First-principles data

Q: What does hybrid DFT (HSE06) give for Bi3Rh4Mn4Sb in P-43m?
A: The net spin moment is 1.4 μB per atom.

Q: What does DFT (r2SCAN) give for MgCaAsBr in P4/nmm?
A: The mh* (harmonic average over directions) is 0.943 mₑ.

Q: What does DFT (r2SCAN) give for CrCuCoS4 in P222 (remark: doubtful)?
A: The net spin moment is 0.3 μB per atom.

Task: estimate the hybrid DFT (HSE06) result for AlCu2BS4 in I-4 ((001) in-plane biaxial strain of +1.6%, no out-of-plane cell relaxation).
Answer: theoretical minimum direct band gap 3.047 eV, E_strain 5.114 meV atom⁻¹ and average in-plane normal stress (+ tensile, − compressive) 3.010 GPa